Crystal, Symmetry, Case, Theory, Remark, Electron effective mass [m0]
MoSSe, -, "ultrathin sheet, +0.75% uniaxial strain in its plane, at right angles to a shortest lattice vector", PBEsol, -, 0.51
SnGe5N8, Pm, +1.2% biaxial strain in the (001) plane, PBEsol, -, 0.21
chalcopyrite-type ZnGeP₂, -, "-3% biaxial strain in the (001) plane, other dimensions held", PBE, -, 0.34
ordered Sn₀.₇₅Ge₀.₂₅Se, Pm, -, r2SCAN+rVV10, -, 0.28
Ba2LaNbO6, C2/m, +1% biaxial strain in the (001) plane, RPBE, -, 0.77
Ni₂Y₂SiTe, R3m, -, LDA, -, 0.56
Nb₂TaK₃O₉, Cm, +2% biaxial strain in the (100) plane, PBEsol, -, 0.61
GeTaNbO6, P42nm, -, PBE, doubtful, 0.92
Y₂GeSiO₇, Cm, +1% biaxial strain in the (010) plane, PBE, -, 0.48
WZrGa₂O₈, Amm2, -, PBE, -, 0.96
ordered ZrS₁.₅Se₀.₅, P3m1, -, PBE, -, 0.56
glaserite K₁.₅Na₀.₅SO₄, -, at 10 GPa, PBEsol, -, 0.52